{"compound": "aluminum (Al)", "space_group": "Fm-3m, #225", "system": "interstitial O paired with W substituting for Al, supercell of 108 sites, pair distance 3.44 Å, 2 shared host neighbours, O with 4 neighbouring Al", "method": "DFT-r2SCAN", "change in the relaxation volume on pairing [Å³]": 0.8, "largest displacement of a host atom [Å]": 0.18, "Bader charge of W [e]": -3.97, "shortest W-Al distance [Å]": 2.74, "displacement of W off the lattice site [Å]": 0.06, "Bader charge of O [e]": -1.86}
{"compound": "amorphous SiO2 with 4.1 OH per nm²", "system": "band of the skeletal bend at N bonded to two C and Hf (mixed with the skeletal bend at Hf bonded to two N and two O; 2 modes per cell) at the reacting site after the step O-H* + O-Hf(NEtMe)3* → (O)2Hf(NEtMe)2* + HNEtMe (earlier: Hf(NEtMe)4 binds at O-H and loses NEtMe as HNEtMe), 1.5 nm² cell", "method": "rev-vdW-DF2", "remark": "not checked against measurements; one small patch, and a learned potential made the glass; the product may have lower forms", "infrared intensity (per cell, field normal to the surface) [km/mol]": 7.5}
{"compound": "bare Ru(0001)", "system": "surface Ru atom (bonded to H and 9 Ru; level with the adsorbate-free surface's top heavy atom; one of 2 alike) beside reacted SiH(NMe2)3 (split into C6H18N3Si (on Ru) and H (on Ru)), coverage 0.99 per nm²", "method": "r²SCAN+rVV10", "remark": "other products may be lower", "bond length Ru-H [Å]": 1.98, "shortest bond length Ru-Ru [Å]": 2.55, "longest bond length Ru-Ru [Å]": 2.76}
{"compound": "diamond-cubic Ge", "space_group": "Fd-3m", "system": "K on Ge's site, in the growth that favours it most, with chemical potentials relative to the elements of -0.58 eV for K and 0 eV for Ge", "method": "r²SCAN with HSE06 band edges + a hydrogenic model with r²SCAN's band mass", "remark": "an unsure finite-size correction; not converged with the cell's size; not checked against measurements", "formation energy with Fermi level at valence band top (charge 0) [eV]": 4.45}
{"compound": "adsorbed C6H6 on Si-terminated Mo3Si(110)", "method": "optB88-vdW//rev-vdW-DF2", "remark": "the same calculation in rev-vdW-DF2 missed its lab check", "adsorption energy (negative if bound) [eV]": -0.62, "formation energy (against CH4(g) and H2(g)) [eV]": 5.66}
{"compound": "self-localized holes in the peroxide configuration (q = +2) in an amorphous Ga-Zn-O network with 1 Ga to every 1 Zn", "system": "charge +2, as a peroxide ion, with O bonded to Zn at 2.00 Å, Zn at 2.07 Å, and O bonded to Zn at 1.94 Å, Zn at 1.95 Å", "method": "DFT-r2SCAN", "remark": "a learned potential made the glass; the holes would rather be in the valence band", "O-O bond length [Å]": 1.503, "highest harmonic wavenumber of the defect's atoms, with the host held [cm-1]": 836, "mean Bader charge of that O [e]": -0.70}
{"compound": "Hf0.5Zr0.5O2 (Pca2₁)", "system": "σ = 0, Hf16Zr16O64 SQS (one configuration), lowest path found for P reversal of 32 f.u., no constraint on the path", "method": "r²SCAN+rVV10", "volume per cation site (at the transition state) [Å³]": 33.22, "calculated band gap (at the transition state) [eV]": 4.6}
{"compound": "Si-terminated tetragonal WSi2(112) with subsurface interstitial N", "system": "energetically most favourable site up to 2.15 Å into the slab, at 1.2 N atoms per square nanometre", "method": "rev-vdW-DF2", "vibrational frequency of N in the fixed host (lowest of three modes) [cm⁻¹]": 373, "vibrational frequency of N in the fixed host (middle of three modes) [cm⁻¹]": 426, "vibrational frequency of N in the fixed host (highest of three modes) [cm⁻¹]": 663}